First-principles data

| formula | theory | remark | result |
|---|---|---|---|
| PH2* → PH* + H* on Ru(0001) | harmonic transition-state theory on r2SCAN+rVV10//rev-vdW-DF2 | the same calculation in rev-vdW-DF2 missed its lab check on barriers; the saddle is mainly another motion than the bond's breaking | log10 of the forward rate constant in s⁻¹ (200 °C) 9.2; log10 of the forward rate constant in s⁻¹ (300 °C) 9.8; log10 of the forward rate constant in s⁻¹ (400 °C) 10.2; log10 of the backward rate constant in s⁻¹ (300 °C, per site at unit coverages) 3.9 |
| CH3C(CH2)CH3* → CH3C(CH)CH3* + H* on Mo(110) | harmonic transition-state theory on RPBE//rev-vdW-DF2 | - | log10 of the forward rate constant in s⁻¹ (200 °C) 8.8; log10 of the forward rate constant in s⁻¹ (300 °C) 9.6; log10 of the forward rate constant in s⁻¹ (400 °C) 10.2; log10 of the backward rate constant in s⁻¹ (300 °C, per site at unit coverages) 5.4; log10 of the reaction probability per collision from the gas (300 °C) -4.6 |